First-principles data

Task: estimate the HSE06 hybrid DFT result for the point defect V_K^× in RbKNaSb (F-43m) (32-atom supercell) (remark: doubtful).
Answer: M_tot per cell 1 μ_B

Q: What does r2SCAN meta-GGA give for Ca2SiO4 (C2/c)?
A: The theoretical minimum direct energy gap is 5.303 eV.

Q: What does HSE06 hybrid DFT give for the point defect Mn_Li (6-fold site) in Cs2Li3At5 (C2/m) (on 1 of 9 sublattice sites)?
A: The theoretical largest gap near E_F is 2.329 eV, the theoretical energy of the lowest unoccupied state relative to the highest occupied state is 0.865 eV, the M_tot per cell is 6 μ_B and the highest spin moment of any atom is 5.407 μ_B.

Q: What does r2SCAN meta-GGA give for the (110) surface plane of MgPtAs (F-43m) (d_slab = 6.4 Å) (remark: doubtful)?
A: The electronic DOS in a window of about ±0.2 eV centered on the Fermi energy is 0.482 states/eV per atom.

Task: estimate the DFT (PBEsol) result for the (110) surface plane of HfTi3Si4 (Pmc2_1) (d_slab = 8.3 Å).
Answer: workfunction 3.82 eV

Q: What does HSE03 give for the (11-20) surface plane of Hf2CSe (R3m) (d_slab = 8.4 Å)?
A: The workfunction is 3.79 eV.

Q: What does HISS give for the point defect Te_S (site 2 of 2) in Y8C3NS4 (R-3m) (on 1 of 8 sublattice sites)?
A: The electronic DOS in a window of about ±0.4 eV centered on the Fermi energy is 0.128 states/eV per atom.

Task: estimate the MACE-MPA-0 (machine-learned potential) result for Cd4Zr3ScBi4 (I-42m).
Answer: formation energy from the elements -0.24 eV per atom